Simulation summary

* theta-Al2Cu [I4/mcm], (100) surface, 9.1 Å film: PBE electron work function 4.11 eV
* niobium monophosphide (NbP) [P-6m2, hexagonal], neutral P monovacancy, in the phosphorus-rich limit, using a cell of 36 atoms: PBEsol formation enthalpy 4.23 eV
* BiSbTe3, sheet: r²SCAN CBM depth below vacuum 4.36 eV
* TiTaSi4 [Pmma], (100) surface, 7.1 Å film: PET-OMat-S (machine-learned potential) E_surf 1.53 J/m2